Crystal; Symmetry; System; Theory; Remark; Result
reaction IrCp(CO)2* → IrCp(CO)* + CO* on Ir(211); -; -; harmonic transition-state theory on rev-vdW-DF2; "this method missed its lab check on barriers; an adsorbate's ring lies on the surface, and has nearly left its metal; it probably has a faster way to split"; log10(k_rev/s⁻¹) at 300 °C, per site at unit coverages 6.1
W(110) with no preadsorbed species; -; "band of the bend of CH bonded to two C and two W (mixed with the bend of CH bonded to two C and W; C-C stretch of CH bonded to two C and W; the 3rd highest in wavenumber of 5 such; 2 modes per cell) at the reacting site after the step RuCp2 → Ru(C5H5)* + C5H5*, 1.1 nm² surface cell"; r²SCAN+rVV10; "such values missed their lab check in r2SCAN+rVV10; the product may have lower forms"; intensity-weighted band centre (harmonic) 904 cm⁻¹
CoCl2_ad on the CoAl(110) facet terminated by both Al and Co in the presence of 14.3 preadsorbed aluminum atoms per nm²; -; supercell area of 0.91 nm²; RPBE//rev-vdW-DF2; "the same calculation in rev-vdW-DF2 missed its lab check on clean surfaces; an adsorbed state may be short-lived; it may split as it lands"; chemisorption or physisorption energy (negative if bound) -3.60 eV
monoclinic IGZO; P2/m; nearest-neighbor V(Zn)–W(In) pair, Ga and Zn ordered in rows, charge 0, spin 1/2, on the In site with 6 O at a mean 2.19 Å, about C1 symmetry, nucleus: O with 1 Ga at 1.92 Å, 2 In at 2.16 to 2.19 Å and 1 W at 2.60 Å, 2.6 Å from the atom with the most spin; DFT-HSE06; "sensitive to the k-mesh; rough, as it's sensitive to the k-mesh"; "isotropic ¹⁷O HFCC -17.0 MHz; uniaxial hyperfine constant b of the oxygen-17 nucleus (A∥ = a + 2b) -1.44 MHz"
(101)-oriented SiO2 in the alpha-cristobalite phase with 4.9 surface Cl atoms per nm²; -; "etch step (*O)SiCl3 + HCl(g) → *OH + SiCl4(g) (HCl breaking the last Si-O back bond; once the site has reacted with 2 HCl), cell area 1.63 nm²"; r²SCAN+rVV10; not checked against measurements; "adsorption energy ΔE_ads of the unreacted species (more negative = more strongly bound) -0.21 eV; ΣE(isolated products) − ΣE(isolated reactants) 0.47 eV; overall reaction energy at the best site identified (reactants and products both separated) 0.40 eV; reaction energy from separated reactants to adsorbed products 0.07 eV; energy required to desorb the volatile reaction product 0.40 eV"
hexagonal La2O3; P-3m1; interstitial H next to interstitial O, charge +1, at a 6-fold site of O, C1 symmetry, local vibrational mode: the highest of 4, mainly a stretch of O-H; DFT-r2SCAN; -; "harmonic wavenumber ν̃ 3519 cm⁻¹; harmonic frequency with the defect's H replaced by D 2566 cm⁻¹; harmonic LVM frequency with one ¹⁶O located 0.97 Å from the defect H replaced by ¹⁸O 3507 cm⁻¹"
zircon (ZrSiO4); -; nearest-neighbor V(O)–F(O) pair, lowest-energy configuration for each charge state; DFT-r2SCAN; not checked against measurements; "V_rel (q = +1, EF = VBM) -2.7 Å^3; charge-state +1 relaxation volume, Fermi level pinned to the conduction band edge 1.8 Å^3; biaxial strain coefficient of the formation energy ((001) plane, tensile strain positive) in charge state +1, Fermi energy at the valence-band maximum 32 meV/%; strain sensitivity of the defect formation energy under [100] uniaxial tensile stress, signed minimum over orientations (q = +1, Fermi level at VBM) -18 meV/%; formation energy change per unit tensile strain under [100] uniaxial stress, highest value over orientations, q = +1, EF at the valence band maximum 49 meV/%"
amorphous gallium zinc oxide with an atomic Ga:Zn ratio of 2:1; -; "O atom (bonded to 2 Ga and 2 Zn; 2.42 Å from the defect) at interstitial H (charge -1; as H on metal; nearest metals Ga at 1.7 Å, Zn at 1.8 Å, Ga at 2.2 Å, Zn at 3.0 Å and Ga at 3.1 Å)"; DFT-r2SCAN; "not checked against measurements; a learned potential made the glass; usually not the lowest form at this charge; without the cell's charged background, about 0.2 eV higher per unit of positive charge; with the core hole its sign may differ"; "initial-state contribution to the O 1s binding energy shift from the average over O atoms in the defect-free film -0.42 eV; O 1s binding energy shift in the initial-state approximation, relative to the same atom without the defect -0.38 eV"
silicon; -; nearest-neighbor Cr(i)–C(Si) pair, total magnetic moment 5 μB for q = +1 and 4 μB for q = 0, metastable configuration at q = +1; DFT-r2SCAN; "the pair isn't bound at some charges; such values missed their lab check"; "effective phonon energy ħΩ in charge state +1, along the +1/0 configuration coordinate 23 meV; ΔE_rel at q = 0, initial geometry q = +1 0.51 eV; SHR in charge state 0, from the geometry of charge state +1 26; effective phonon energy ħΩ in charge state 0, along the +1/0 configuration coordinate 20 meV"
gaseous Sn(OMe)2; -; name: dimethoxotin; G0W0@ωB97X-D3(BJ)//ωB97X-D3(BJ); not checked against measurements; "binding energy of occupied level 8 counted down from the HOMO, degenerate levels counted once 14.9 eV; binding energy of occupied level 9 counted down from the HOMO, degenerate levels counted once 15.4 eV; binding energy of occupied level 10 counted down from the HOMO, degenerate levels counted once 16.6 eV; binding energy of occupied level 11 counted down from the HOMO, degenerate levels counted once 21.7 eV; binding energy of occupied level 12 counted down from the HOMO, degenerate levels counted once 29.8 eV"
isolated neutral Ta–Pb atom pair; -; stationary Pb atom bombarded by Ta at the stated lab energy, classical treatment, repulsive wall only, lowest state found; scalar-relativistic r²SCAN; not checked against measurements; "nuclear stopping cross section at 187 eV 555 eV Å²; nuclear stopping cross section at 562 eV 1090 eV Å²; nuclear stopping cross section at 1873 eV 2130 eV Å²; nuclear stopping cross section at 5620 eV 3720 eV Å²"
HfO2:(Ba,Nb) in the polar Pca2₁ phase, on 3.12% and 6.25% of cation sites respectively; -; stress-free, single Hf29Nb2BaO64 special quasirandom structure, collective polarization reversal through the Pbcm intermediate with oxygen crossing the cation planes; DFT (LDA); not checked against measurements; "transition-state energy for polarization switching, relative to the initial polar state 139.8 meV per formula unit; ΔE(reversed − initial), same dopant site occupancy -0.5 meV per formula unit; ½ΔP on switching, c-axis component 66.5 μC cm⁻²"
Al2SbAs; P-4m2; Ba on Al's site, an ordered alloy; DD-RSH-CAM; "spin-orbit coupling matters here, and is left out; this method missed its lab check"; "transition level ε(+/0) measured from the VBM 0.20 eV; donor ionization energy (+/0) 1.22 eV; acceptor ionization energy (0/−) 0.62 eV; transition level ε(0/−) measured down from the CBM 0.80 eV"
Hf_Ru in a-Ru70Ta30; -; averaged over the different sites; PBEsol on r²SCAN geometries; "not checked against measurements; a learned potential made the glass"; substitution energy relative to bulk Hf and bulk Ru -0.04 eV
hydrogen-passivated Ge(100)-2×1 surface with one hydrogen atom on each dimer atom; -; etch step (*Ge)2(*GeH)Ge• + CF3I(g) → (*Ge)2(*GeH)GeI + CF3(g) (the dangling bond taking I from CF3I), cell area 1.28 nm²; HSE06-D3(BJ)//r²SCAN+rVV10 with a ωB97M-V cluster correction; "r2SCAN+rVV10 missed its lab check on barriers; no saddle was found; semilocal DFT tends to lower or remove radicals' barriers; the barrier from the intact adsorbed state is unknown"; ΔE_overall (maximum of later-state minus earlier-state energy, incl. desorption) 0.10 eV
bimolecular gas-phase exchange ZrCl4 + GeH4 → ZrHCl3 + GeH3Cl; -; -; transition-state theory with Eckart tunneling on PW6B95-D3(BJ)//ωB97X-D3(BJ); not checked against measurements; "decadic logarithm of the reaction rate constant in cm³ per molecule per second at 100 °C in the high-pressure limit -31.9; decadic logarithm of the reaction rate constant in cm³ per molecule per second at 200 °C in the high-pressure limit -27.9; decadic logarithm of the reaction rate constant in cm³ per molecule per second at 300 °C in the high-pressure limit -25.3; decadic logarithm of the reaction rate constant in cm³ per molecule per second at 400 °C in the high-pressure limit -23.4"